DFT results

At the r2SCAN+rVV10//rev-vdW-DF2 level, atomic H adsorbed on Ru/Si-terminated CsCl-type RuSi(110) precovered with 12.3 H per nm² (in-plane cell area 0.97 nm²) (remark: the same calculation in rev-vdW-DF2 missed its lab check on clean surfaces) shows an E_f [reference species: H2(g)] of -0.15 eV and a change in adsorption energy relative to the clean surface (positive = weaker binding) of 0.13 eV.

At the dielectric-dependent r2SCAN hybrid on r2SCAN geometries level, interstitial Zn at the core of the 30° Shockley partial dislocation with Ga core atoms in GaP (F-43m, #216) (Burgers vector 1/6⟨112⟩, line along ⟨110⟩, glide plane (111), core structure: glide set, with its core atoms paired along the line, one defect per 15.4 Å of line) (remark: the same calculation in r2SCAN missed its lab check in Si) shows a binding energy to the dislocation (positive = attractive) for a mid-gap Fermi level, charge state 0 at the core and +2 in the bulk of 1.48 eV.

At the RPBE//r2SCAN+rVV10 level, the reaction O-H* + O-GaMe2* → (O)2GaMe* + CH4 (later ligand exchange; following O-H* + GaMe3 → O-GaMe2* + CH4; the grafted Ga is bonded to one O and one OH of the surface) on Si(100)-(2×1), with one OH and one H on each dimer, and every OH on the same side of the row (1.18 nm² cell) (remark: r2SCAN+rVV10 missed its lab check on barriers) shows a barrier height ΔE‡ of 1.13 eV and an activation barrier for the reverse reaction, starting from the adsorbed products of 1.54 eV.

According to PBE0-D3(BJ)/SMD//B3LYP-D4, Si–O bond cleavage in the silicon oxynitride cluster model Si(OH)3-OSi(NH2)3 by H3PO4 in aqueous solution (microsolvated by 3 extra waters, 1 mol/L etchant, associative route) (remark: this method missed its lab check; the change with temperature is unreliable) has a per-bond log10 TST rate (rate in s⁻¹) for 1 M etchant at T = 80 °C of 2.3 and a per-bond log10 TST rate (rate in s⁻¹) for 1 M etchant at T = 160 °C of 4.1.

According to r2SCAN molecular dynamics, the recoil ejection of Cl from the surface of Cl-modified α-Al2O3(0001) (O → 2 Cl, 2.9 nm⁻², from the bare surface) (primary knock-on atom Cl, 0.24 Å deeper than the outermost atom, 2 Cl–Al bonds to the slab, directed along the normal toward vacuum, 1.37 nm² cell, 0 K) (remark: not checked against measurements) has an estimated final outward KE of ejected Cl following a recoil of 8.246 eV of 0.85 eV.

According to HSE06, interstitial Li in α-GeSe (Pnma) (remark: this charge state isn't settled) has a nearest-neighbour Li–Se distance, charge state -1 of 2.42 angstrom.

At the r2SCAN level, Cd on N's site in Ti2CN (I41/amd) (an ordered alloy) shows a Cd Bader charge of -0.32 e, a local magnetic moment on Cd of 0 μ_B, a relaxation volume ΔV_rel of 17.9 Å3, a nearest Cd–Ti separation of 2.43 angstrom, a nearest Cd–C separation of 3.02 angstrom and a nearest Cd–N separation of 3.05 angstrom.

At the r2SCAN on HSE06 geometries level, the S-Cu pair (S_O–Cu_Zn) in ZnO (charge +1, spin 1, about Cs symmetry, nucleus: O with 1 Cu at 1.88 Å and 3 Zn at 1.98 to 2.02 Å, 1.88 Å from the atom with the most spin, mean of 2 alike) (remark: another electronic state than HSE06's) shows a quadrupolar coupling constant χ of oxygen-17 of -1.62 MHz and a N↑ − N↓ in the atom's Voronoi cell of 0.154 electrons.

At the HSE06 level, the O-B pair (O_C–B_C) in diamond (C) (ground-state configuration in each charge state) shows a trap level E_t − E_v (+1/0) of 1.32 eV, a pressure derivative of the (+1/0) level position above the valence-band maximum of 6 meV/GPa and a pressure coefficient of the depth of the (+1/0) charge transition level below the conduction band edge of -1 meV/GPa.

According to LAK on r2SCAN geometries, an O atom (bonded to 1 In and 2 Ga; 2.99 Å from the defect) at an O vacancy holding one H (charge -1; as H on metal; the missing O was bonded to 3 In and 1 Ga; nearest metals In at 1.6 Å, Ga at 1.7 Å, In at 2.4 Å, In at 2.4 Å and Ga at 3.6 Å) in In-Ga-O in the amorphous phase (In:Ga at. ratio 1:1) (remark: such values missed their lab check; a learned potential made the glass; metals trap two of the electrons, and in HSE06 such forms are almost never as stable as charge +1) has a ¹⁷O quadrupole coupling constant (C_Q) of 5.83 MHz.

According to ωB97X-D3(BJ), gaseous Ru(cyclo[C(CH2)CHCHCHCH])(MeCp) has an electric dipole moment of 0.42 D.

At the BEEF-vdW on rev-vdW-DF2 geometries level, an ordered monolayer of the amine C12H27N (R-NH2 → RNH2*, R = dodecyl) on unmodified titanium (0001) (remark: this kind of calculation missed its lab check; r2SCAN+rVV10's magnetism here may be an artefact; at one density or more, without spin, though the layer may be magnetic) shows a most favourable monolayer density in terms of energy per molecule (of 3.85, 4.49 and 5.39) of 4.49 molecules/nm².

According to LAK on r2SCAN geometries, an In atom (bonded to 4 O and 1 H; to 5 O without the defect; 2.05 Å from the defect) at an O vacancy holding two H (charge 0; as two H on metals; the missing O was bonded to 2 In and 1 Zn; nearest metals Zn at 1.9 Å, In at 2.2 Å, In at 2.4 Å, Zn at 3.2 Å and In at 3.4 Å) in In-Zn-O in the amorphous phase (In:Zn at. ratio 5:1) (remark: such values missed their lab check, which had only other elements; a learned potential made the glass; the structure isn't a minimum in HSE06) has a C_Q(¹¹⁵In) of -223 MHz.

According to RPBE//rev-vdW-DF2, Cu(P(CH3)3)(acac) adsorbed on Al-terminated θ-CuAl2(001) precovered with 5.5 C2H5 per nm² (1.83 nm² cell, acac: acetylacetonate) (remark: the same calculation in rev-vdW-DF2 missed its lab check on clean surfaces; the surface itself rearranges; an adsorbed state may be short-lived; it may split as it lands) has an adsorption energy ΔE_ads (exothermic negative) of 0.45 eV.

At the r2SCAN level, an O atom (bonded to 2 Ga and 1 Zn at 1.80 to 2.12 Å) in Ga-Zn-O in the amorphous phase (Ga:Zn at. ratio 2:1) (defect-free, melt-quenched sample 3) (remark: such values missed their lab check; a learned potential made the glass) shows a ¹⁷O quadrupole coupling constant (C_Q) of 3.38 MHz and a η (EFG) of 0.71.

According to r2SCAN, the 24 Ga atoms in amorphous InGaZnO_x (In/Ga/Zn molar ratio 3/2/1) (defect-free, melt-quenched sample 5) (remark: not checked against measurements; a learned potential made the glass) has a mean initial-state Ga 1s BE shift of the 17 atoms with 4 O nearest neighbors (vs. the overall Ga mean) of -0.02 eV and a mean initial-state Ga 1s BE shift of the 5 atoms with 5 O nearest neighbors (vs. the overall Ga mean) of 0.04 eV.